[HISS+SOC] ordered Rb0.2Na0.8I (space group C2/m), (110) facet, film 8.8 angstroms in thickness: theoretical band gap = 4.49 eV
[r²SCAN+rVV10] ReCl3 (space group R-3m), F substituting for Cl (site 3 of 3), 1 in 18: theoretical widest gap in the density of states around EF = 0.996 eV, theoretical highest occupied to lowest unoccupied eigenvalue gap = 0.996 eV
[DFT (PBEsol)] GaSe6Y3 (space group Cmc21) (remark: doubtful): electron effective mass = 0.66 m_e
[DFT (r2SCAN)] PtTa (space group Pmma), (110) facet, film 8.7 angstroms in thickness: DOS within ~0.2 eV of EF = 0.674 states/eV per atom
[DFT (PBEsol)] CdHg4SeTe4 (space group Imm2): shear modulus (VRH average) = 13.86 GPa, polycrystalline Young's modulus (Hill) = 37.59 GPa, ν_VRH = 0.356, longitudinal sound speed in the polycrystalline material = 2.871 km/s, transverse sound velocity vt of the polycrystalline aggregate = 1.359 km/s, elastic-constant Debye temperature TD = 141.5 K
[r²SCAN+D3(BJ)] Ta2WVS8 (space group Pmm2): DOS within ~0.4 eV of EF = 0.292 states/eV per atom, maximum local spin moment = 1.307 Bohr magnetons
[r²SCAN+D3(BJ)] 1T-niobium diselenide, vanadium-on-Nb substitution, on 1 of 9 sublattice sites (remark: doubtful): total spin magnetic moment of the cell = 3.387 Bohr magnetons
[r²SCAN+SOC] CoTa2 (space group I4/mcm), In-on-Ta substitution (In_Ta), on 1 of 16 sublattice sites: DOS within ~0.4 eV of EF = 0.879 states/eV per atom
[PET-MAD-S 1.6 (machine-learned potential)] ordered ZrW0.5Mo1.5 (space group R-3m), Nb-on-W substitution (Nb_W), on 1 of 4 sublattice sites: substitutional energy = 0.04 eV
[DFT (r2SCAN)] CoHf3Nb3Sb2 (space group P-62m): C33 = 248.0 GPa, C44 = 83.13 GPa, ν_VRH = 0.286, longitudinal sound speed in the polycrystalline material = 4.908 km/s, transverse sound velocity vt of the polycrystalline aggregate = 2.689 km/s, elastic-constant Debye temperature TD = 333.5 K
[DFT (PBEsol)] ditantalum silicide (space group I4/mcm), Zn-on-Ta substitution (Zn_Ta), on 1 of 16 sublattice sites: DOS within ~0.4 eV of EF = 0.560 states/eV per atom
[DFT (LDA)] As2GaIn6Sb5 (space group Cm), neutral vacant Sb site (Va_Sb) (site 5 of 5), relative to the pure elements, supercell of 42 atoms (remark: doubtful: it includes the strain energy of another functional's geometry): E_f = 2.33 eV